Simulation summary

[MoOF$_{4}$(HF)](aq), geometry: distorted octahedral, multiplicity: 1 by B3LYP-D4/C-PCM with no outer waters → F–H bond length for the most positively charged H 0.943 angstrom, ZPE correction 60.6 kJ mol⁻¹, number of atoms directly bonded to the molybdenum atom 6